| crystal | system | method | remark | quadrupole coupling C_Q of ¹⁷O [MHz] |
|---|---|---|---|---|
| amorphous InGaZnO4 (a-InGaZnO4) | O atom (bonded to 2 Ga and 2 Zn at 1.82 to 2.27 Å), pristine, quenched model 2 | r2SCAN with semicore states | such values missed their lab check; a learned potential made the glass | 4.31 |